Simulation summary

- model native oxide of Cu: Cu<sub>2</sub>O(100), bridging OH coverage 5.6 per nm², MoCl5 adsorbed on a full inhibitor layer of bis(dimethylamino)dimethylsilane (bound by SiMe2(NMe2)2 + H* → SiC4H12N* + C2H7N; 1.4 per nm²), 1.43 nm² supercell: rev-vdW-DF2//r2SCAN+rVV10 (remark: not checked against measurements) E<sub>ads</sub> of the molecule (negative = bound) -1.51 eV
- CsCl-type NiAl(110) with an ordered adlayer of one O atom per primitive surface cell, primitive surface cell: r2SCAN + Boltzmann transport (remark: this method missed its lab check on pure metals; the layer's order was imposed; the layer has no moiré or disorder to scatter from) degree of diffuse electron scattering, 1 - p (0 when purely specular) 0.820, resistivity size-effect coefficient per surface, Δρ × t, thick-film limit, average over current directions 11.36 μΩ cm nm, Δρ·d per surface, thick-film limit, I ∥ [001] 6.06 μΩ cm nm, Δρ·d per surface, thick-film limit, I ∥ [1-10] 16.68 μΩ cm nm